DFT results

| formula | space group | functional | real part of the dielectric function at 633 nm | ε″(633 nm) |
|---|---|---|---|---|
| orthorhombic Sc2ZnIn5 | Amm2 | DFT (r2SCAN) | -12 | 29 |
| tetragonal Zr4Al | I4/m | DFT (r2SCAN) | -3.1 | 25 |
| tetragonal La2MgRh4Sb3 | P-4m2 | DFT (r2SCAN) | 4.3 | 15 |
| orthorhombic Hf3CuO | Cmcm | DFT (r2SCAN) | 3.0 | 19 |
| orthorhombic Mg3Pt2 | Immm | DFT (r2SCAN) | -1.3 | 8.2 |
| orthorhombic YAg2Al5 | Immm | DFT (r2SCAN) | -2.3 | 33 |
| orthorhombic LaZn2Al5 | Immm | DFT (r2SCAN) | -7.8 | 30 |
| orthorhombic Mg8Rh2Ag | Cmmm | DFT (r2SCAN) | -6.2 | 15 |
| rhombohedral Ti2RhC | R-3m | DFT (r2SCAN) | 3.7 | 21 |
| rhombohedral Ba2PdAuAl6 | R-3m | DFT (r2SCAN) | 3.2 | 25 |
| Cu3Ag | I4/mmm | DFT (r2SCAN) | -10 | 6.0 |
| monoclinic La6C2NF3 | C2/m | DFT (r2SCAN) | 0.61 | 3.2 |